DFT results

When an O atom (bonded to 3 In and 1 Zn; 3.11 Å from the defect) at an O vacancy holding one H (charge +1; as H on metal; the missing O was bonded to 2 In and 1 Ga; nearest metals In at 2.0 Å, In at 2.4 Å, Ga at 2.4 Å, Ga at 3.2 Å and Zn at 3.5 Å) in amorphous In-Ga-Zn-O (In:Ga:Zn = 3:1:2) is calculated with HSE06 on r2SCAN geometries (remark: such values missed their lab check; a learned potential made the glass), the nuclear quadrupole coupling constant C_Q of ¹⁷O is 4.39 MHz.
When the reaction AsH2C(CH3)3(g) → AsHC(CH3)3* + H* (dissociative adsorption; AsHC(CH3)3 goes to the Si atom and H to the Ge atom) at the two atoms of one dimer (bare Si and bare Ge) on otherwise H-terminated Si(001)-(2×1) (2.36 nm² surface cell) is calculated with r2SCAN+rVV10, the zero-point energy correction to the activation energy from the adsorbed state is -0.08 eV, the zero-point energy correction to the transition-state energy relative to the separated reactants is -0.04 eV, the ΔZPE_ads before reaction is 0.03 eV and the ZPE contribution to the overall reaction energy, from the separated reactants to the product is 0.02 eV.
When an O atom (bonded to 2 In and 1 Ga; 3.56 Å from the defect) at an O vacancy holding one H (charge -1; as H on metal; the missing O was bonded to 1 In and 2 Ga; nearest metals Ga at 1.9 Å, Ga at 2.0 Å, In at 2.2 Å, In at 3.1 Å and Ga at 3.2 Å) in In-Ga-O in the amorphous phase (In:Ga at. ratio 1:1) is calculated with HSE06 on r2SCAN geometries (remark: such values missed their lab check; a learned potential made the glass; it may ionize in a larger cell; metals trap two of the electrons, and in HSE06 such forms are almost never as stable as charge +1), the nuclear quadrupole coupling constant C_Q of ¹⁷O is -2.76 MHz.
We ran detailed balance with unit sticking on RPBE//rev-vdW-DF2 on CH2NH adsorbed on Si-terminated Mo5Si3(110) (remark: the same calculation in rev-vdW-DF2 missed its lab check on binding energies) and found that its log10 k_des(200 °C) in s⁻¹ is 4.4, its log10 k_des(300 °C) in s⁻¹ is 6.8 and its log10 k_des(400 °C) in s⁻¹ is 8.4.
When the gas-phase reaction Al(EtCp)I2 → AlI2 + EtCp is calculated with r2SCAN-D4//PBE0-D3(BJ) (remark: not checked against measurements), the molar reaction enthalpy at 298 K is 295.5 kJ/mol.
When wurtzite AlN with B on 16.7% of the cation sites ((0001) film at +2% biaxial strain, one quasi-random Al40B8N48 cell) is calculated with LDA (remark: not checked against measurements), the ε11^S (static, ⊥ c) is 9.49 and the static dielectric tensor component ε33 at fixed strain is 10.50.
We ran r²SCAN on cubic NbN (Fm-3m) ([110] tensile deformation with full transverse and shear relaxation) (remark: this method missed its lab check; in r2SCAN the structure is unstable, or nearly so, even before it's strained; earlier instabilities weren't tested) and found that its ideal tensile strength (ITS, first local maximum in true stress) is 12.3 GPa and its ideal strength to Young's modulus ratio is 0.055.
When an O atom (bonded to 2 In and 1 Ga; 3.92 Å from the defect) at an O vacancy (charge +2; the missing O was bonded to 3 In; nearest metals In at 2.3 Å, In at 2.4 Å, In at 2.5 Å, In at 2.8 Å and Ga at 3.7 Å) in In-Ga-O in the amorphous phase (In:Ga at. ratio 3:1) is calculated with HSE06 on r2SCAN geometries (remark: such values missed their lab check; a learned potential made the glass), the nuclear quadrupole coupling constant C_Q of ¹⁷O is -4.30 MHz.
When a Zn atom (neighbours O at 1.92, 1.99, 2.06 and 2.16 Å; nearest metal Ga at 2.88 Å; 2.24 Å from the defect) at an O vacancy (charge +2; the missing O was bonded to 1 Ga and 3 Zn; nearest metals Zn at 2.2 Å, Zn at 2.4 Å, Ga at 2.4 Å, Zn at 2.6 Å and Ga at 3.1 Å) in amorphous In-Ga-Zn-O (In:Ga:Zn = 1:1:4) is calculated with HSE06 on r2SCAN geometries (remark: such values missed their lab check; a learned potential made the glass), the ⁶⁷Zn C_Q is 50.1 MHz and the electric-field-gradient (EFG) asymmetry η is 0.48.
We ran r2SCAN-D4//PBE0-D3(BJ) on the gas-phase reaction BBr3(OH2) → BBr3 + H2O (remark: this method missed its lab check) and found that its bond-breaking enthalpy at 298 K is 27.5 kJ/mol.
We ran PBE0-D3(BJ) on gaseous TiCl3(OMe) and found that its coordination bond length Ti-Cl, central atom to ligand is 2.189 Å, its coordination bond length Ti-O, central atom to ligand is 1.718 Å, its IAO partial charge of the central Ti atom is 1.26 e and its net atomic charge of the central titanium atom by Bader partitioning is 2.14 e.
We ran rev-vdW-DF2 on CH2NH2 adsorbed on Co/Si-terminated CoSi(100) and found that its q_Bader(ads) is -0.49 e, its work function change upon adsorption at one adsorbate per 1.17 nm² is -0.73 eV and its largest harmonic frequency of the adsorbed species is 3411 cm-1.
When the reaction C8H18O3P* + H2 → OctPO3H2 + H* at a full inhibitor layer of octylphosphonic acid (bound by OctPO3H2 + OH* → PC8H18O3* + H2O; 0.7 per nm²) on methylated amorphous SiO2 with 2.8 Si-CH3/nm² and 1.4 OH/nm² (model of SiOCH) (in-plane cell area 1.45 nm², pressure of the gas 10 Pa) is calculated with transition-state theory on HSE06-D3(BJ)//r2SCAN+rVV10 (remark: r2SCAN+rVV10 missed its lab check on layers' densities and losses; crowded by its periodic images; one patch of a glass that a learned potential made; the slab may have a lower form), the Arrhenius activation energy for reaction from the adsorbed state (250 °C) is 1.49 eV, the log10 of the first-order rate constant for reaction of the adsorbed species, in s⁻¹, at 250 °C is -3.7, the lg(k_rev/s⁻¹), T = 250 °C is 8.4 and the log10 of the reactive sticking probability at 250 °C is -15.9.
We ran PBEsol on r2SCAN geometries on Te on N's site at the I2 stacking fault on (0001) in GaN (P63mc) (charge +1) (remark: not checked against measurements) and found that its dopant segregation energy at the site closest to the fault plane, taken from the side of the polar fault with the lower dopant energy, negative values meaning segregation is favored is -0.005 eV and its dopant segregation energy at the most favorable site near the fault, taken from the side of the polar fault with the lower dopant energy, negative values meaning segregation is favored is -0.030 eV.
We ran harmonic transition-state theory on optB88-vdW//rev-vdW-DF2 on the decomposition of chemisorbed or physisorbed Ni(C2H5)Cl to surface-bound Ni(C2H4)Cl and H on Al/Ni-terminated NiAl(110) (remark: the same calculation in rev-vdW-DF2 missed its lab check on barriers; the barrier may be too low, as DFT didn't follow the whole path) and found that its log10 of the forward rate constant in s⁻¹ at 200 °C is 8.0, its log10 of the forward rate constant in s⁻¹ at 300 °C is 8.8, its log10 of the forward rate constant in s⁻¹ at 400 °C is 9.4 and its base-10 logarithm of the per-site reverse rate constant in s⁻¹ at 300 °C and unit coverages is 7.1.
We ran r2SCAN with semicore states on a Ga atom (bonded to 4 O at 1.82 to 1.91 Å) in reduced-density amorphous InGaZnO4 (ρ = 5.53 g cm⁻³) (sample 4, generated by quenching, no defect introduced) (remark: such values missed their lab check; a learned potential made the glass) and found that its ⁷¹Ga QCC (C_Q) is -20.0 MHz.
When the reaction AlMe2* → AlMe* + Me* (further dissociation; following AlMe3 → AlMe2* + Me*; the grafted Al is bonded to three Rh of the surface) on pristine Rh(111) surface (0.99 nm² surface cell) is calculated with RPBE//r2SCAN+rVV10 (remark: not checked against measurements; its electronic state is in doubt; r2SCAN+rVV10's magnetism here may be an artefact), the activation barrier is 0.04 eV and the reverse activation barrier Ea(rev) is -0.02 eV.
We ran HSE on orthorhombic LuPt (Pnma) (r2SCAN-optimized geometry with lattice parameters b < c < a) and found that its ⟨vF⟩ is 6.38 ×10⁵ m/s.
When the reaction N(CH3)2* + HI* → HN(CH3)2* + I* on W(110) is calculated with harmonic transition-state theory on r2SCAN+rVV10//rev-vdW-DF2 (remark: the same calculation in rev-vdW-DF2 missed its lab check on barriers), the log10 of the forward rate constant in s⁻¹ at 200 °C, per site at unit coverages is 7.4, the log10 of the forward rate constant in s⁻¹ at 300 °C, per site at unit coverages is 8.4, the log10 of the forward rate constant in s⁻¹ at 400 °C, per site at unit coverages is 9.1 and the base-10 logarithm of the per-site reverse rate constant in s⁻¹ at 300 °C and unit coverages is -5.4.
We ran PBEsol on HSE06 geometries on a Si dangling bond (backed by two N and one O) with added OH (charge 0; 3.9 Å into the amorphous Si2N2O from the interface; nearest its centre are O at 0.5 Å, H at 1.0 Å and Si at 1.3 Å) in a stack of (001)Si/Si2N2O structure (remark: atoms' shifts narrowly missed their lab check; one small model of the interface) and found that its defect-induced initial-state O 1s core-level shift for one atom 3.2 Å from the defect center is -0.16 eV, its defect-induced initial-state Si 2p core-level shift for one atom 3.4 Å from the defect center is 0.17 eV, its defect-induced initial-state Si 2p core-level shift for one atom 3.5 Å from the defect center is 0.20 eV, its defect-induced initial-state O 1s core-level shift for one atom 3.5 Å from the defect center is 0.07 eV, its defect-induced initial-state N 1s core-level shift for one atom 3.6 Å from the defect center is 0.07 eV and its defect-induced initial-state Si 2p core-level shift for one atom 3.7 Å from the defect center is -0.01 eV.
When an isolated Au adatom on H-terminated Si(100)-(2×1) (one H per dimer atom) (including reactive configurations with the surface) is calculated with GGA-PBEsol (remark: the same calculation in r2SCAN+rVV10 missed its lab check; it reacts with the surface, and a lower structure may well be missing), the atomic binding energy to the surface, referenced to the atom in vacuum (positive if bound) is 2.30 eV.
We ran ωB97M-V//ωB97X-D3(BJ) on the gas-phase dissociative ionization e⁻ + TeH(OMe) → Te(OMe) + H⁺ + 2 e⁻ (remark: not checked against measurements) and found that its thermodynamic threshold energy at 0 K is 16.04 eV.
We ran ωB97M-V//ωB97X-D3(BJ) on NbCl5 + N2H4 → Nb(NH2NH)Cl4 + HCl (gas-phase protonolysis) (remark: this method missed its lab check on transition metals' reaction enthalpies) and found that its ΔH of reaction at 298 K is -42.2 kJ/mol, its reaction free energy ΔG at 100 °C and 1 bar is -34.1 kJ/mol, its reaction free energy ΔG at 200 °C and 1 bar is -32.4 kJ/mol, its reaction free energy ΔG at 300 °C and 1 bar is -30.8 kJ/mol and its reaction free energy ΔG at 400 °C and 1 bar is -29.5 kJ/mol.
We ran r²SCAN on bismuth on a zirconium site at an I2-type (0001) stacking fault in hexagonal Zr (P63/mmc) (remark: this method missed its lab check) and found that its change in fault energy per 1% of sites, estimated for a dilute random solid solution is -27.0 mJ/m².